[RPA@PBEsol//r²SCAN+rVV10] germanium (111), monolayer hydrogen-terminated (one H per top Ge atom), after 4.8 H per nm² are replaced by iodine, reaction H(surface) + HI(g) → I(surface) + H2(g), 1.25 nm² surface cell (remark: r2SCAN+rVV10 missed its lab check on metals): coverage-averaged reaction energy, 0 → this coverage = -0.98 eV